DFT results

R-3m CdCl2(0001) on R-3m YOF(0001)
functional: r²SCAN+rVV10
work of separation: 0.328 J m-2
shortest nearest-neighbor distance across the interface: 3.19 Å
interface dipole Δ: -0.456 eV

NdTe(100) deposited on AlN(10-10)
functional: r²SCAN+rVV10
remark: this method failed a lab check: work of separation
work of separation: 1.22 J m-2

P4/mmm Ba2Nb5O9(001) on Fm-3m K2Te(111)
functional: r²SCAN+rVV10
shortest nearest-neighbor distance across the interface: 2.63 Å
interface dipole Δ: 1.07 eV

amorphous Hf0.8La0.2O1.38N0.35 on GaN
functional: r²SCAN with hybrid band edges
remark: a learned potential made the glass; this method failed a lab check: barrier for electrons
conduction band offset (Hf0.8La0.2O1.38N0.35 relative to GaN): 1.48 eV